Computed values

## trigonal InGa3Al2P6 (indium gallium aluminum phosphide) (space group P3m1, No. 156)
GGA-PBE results
ΔHf: -0.4 eV atom⁻¹

## orthorhombic PtNiSi2 (platinum nickel silicide) (space group Pmn21, No. 31)
GGA-PBEsol results
ΔHf: -0.7 eV atom⁻¹